| compound | symmetry | case | method | remark | result |
|---|---|---|---|---|---|
| second TS in the oxidation of the Ga-As linkage of the Ga(OH)2(H2O)-AsH2 GaAs cluster by Cl2 in aqueous solution | - | 3 further explicit waters, etchant at 1 mol/L, multistep oxidation; at this point: Ga-Cl forms and Ga-As breaks | ωB97M-V/SMD//B3LYP-D4 | - | Ga-As WBO (bond to leaving group) 0.56; IAO charge on the central Ga atom 1.17 e; partial charge on the leaving arsenic from intrinsic atomic orbital analysis 0.62 e; Wiberg bond order (WBO) of the forming gallium–chlorine bond 0.18 |
| Sn(NMe2)4 adsorbed on fluorinated bixbyite In2O3(111), with 3.4 bridging F per nm² | - | molecular adsorption, coverage 0.56 nm⁻² | ωB97M-V//r2SCAN+rVV10 | not checked against measurements; a bond of the surface opens | adsorption energy, negative when adsorption is favourable -2.93 eV |
| a-In-Zn-O (cation ratio In:Zn = 5:1) | - | O atom (bonded to 2 In and 2 Zn; 2.67 Å from the defect) at interstitial H (charge -1; as H on metal; nearest metals In at 1.9 Å, In at 1.9 Å, In at 3.1 Å, In at 3.3 Å and Zn at 3.4 Å) | r2SCAN | such values missed their lab check; a learned potential made the glass; usually not the lowest form at this charge | ¹⁷O quadrupolar coupling constant C_Q -2.39 MHz; electric field gradient asymmetry parameter 0.75 |
| Ti | P63/mmc | Ca on Ti's site at the top of the slip by 1/3[-12-10] on (10-10) | PBEsol on r2SCAN geometries | not checked against measurements | segregation energy at the site closest to the fault plane (negative = bound) -0.317 eV |
| a Ge dangling bond (backed by two Ge and one O) with added Cl near the interface of GeO2 on Ge(001) | - | 0.8 Å into the Ge from interface 1 | HISS | one site in one model; the site was built around H, so may be tight; a lower structure may be missing; not checked against measurements | E(products) − E(reactants) for passivation by atom exchange with molecular Cl2, with ε_F at germanium midgap -1.52 eV; passivation energy with HCl, releasing 1/2 H2 (negative if exothermic, Fermi level at Ge midgap) -0.50 eV |
| the reaction acac* + O* → CH3C(O)CHC(CH2)O* + OH* on Rh(100) | - | acac: acetylacetonate | rev-vdW-DF2 | not checked against measurements | reaction energy relative to isolated adsorbed species, without coadsorbate interactions -0.46 eV |
| GaAs | - | B–Ga defect pair (B_Ga–Ga_As), charge -1, spin 1/2, about Cs symmetry, nucleus: As with 4 Ga at 2.45 to 2.46 Å, 4.1 Å from the atom with the most spin, mean of 2 alike | PBEsol on HSE06 geometries | - | Voronoi spin population of the atom 0.018 electrons |
| a free-standing (101) film of 6 cation layers cut from tetragonal (P42/nmc) ZrO2 | - | indexed on a 3.6 × 3.6 × 5.2 Å cell, with 2 H2O taken up on each face, doped with 2 Y for Zr and 1 O vacancy per 45 Å² cell, dopants in the second cation layer | one-shot HSE06 on r2SCAN+rVV10 orbitals and geometries | not checked against measurements; includes a lasting rearrangement of the host | solution energy with chemical potentials set by bixbyite-type Y2O3 and m-ZrO2 -0.319 eV per Y |